Calculated properties

| Formula | Space group | System | Theory | Result |
|---|---|---|---|---|
| monoclinic NbCuO₃ | C2/m, no. 12 | - | DD-RSH-CAM with spin-orbit coupling | offset of the lowest direct gap above the band gap calculated with DD-RSH-CAM 0.04 eV |
| cubic AlCo₄Mn₃ | Im3̄m, no. 229 | - | DFT (r2SCAN) | largest atomic magnetic moment 2.97 Bohr magnetons; magnetic polarization J 1.54 T; spin polarization ratio at the Fermi energy (absolute value) 88 %; energy change from FM to the most stable non-FM ordering 64 meV per magnetic atom |
| orthorhombic GaCdAgTe₃ | C222₁, no. 20 | missing Ag atom (v_Ag) | the study of a defect (r2SCAN, against HSE06's band edges) | ΔHf of the defect at EF = E_VBM + Eg/2 in its most favorable growth limit 0.15 eV |
| PdPt7 | Fm-3m | - | DFT (r2SCAN) | mass per unit volume 20.08 g/cm3; E_hull (compound itself excluded from the hull) -3 meV per atom; cohesive energy (E_coh) 5.50 eV atom⁻¹ |